Calculated properties

1. monoclinic Pt9Dy2Ge3 (No. 15): r2SCAN cell volume per atom 17 A^3/atom
2. tetragonal Zr15HfO32 (No. 121): r2SCAN total magnetic moment per atom 0.0 μ_B/atom